Computed values

tetragonal Y4TlIn3 (P4/mmm)
functional: DFT-r2SCAN
formation energy from the elements: -0.57 eV atom⁻¹

cubic Ba4YCu3O9 (Pm-3n)
functional: DFT-HSE06
calculated band gap E_g: 0.00 eV

tetragonal C37H28O4 (I-4)
functional: r2SCAN+rVV10
principal EFG component V_zz at the O site: 17.2 ×10²¹ V/m²
η of the EFG at O: 0.66
size of the O NMR quadrupolar coupling C_Q: 10.7 MHz
highest-frequency O NQR line: 2.98 MHz

trigonal Y2Pt4InAl (P-3m1)
functional: DFT-r2SCAN
Fermi-level density of states: 0.50 per eV per atom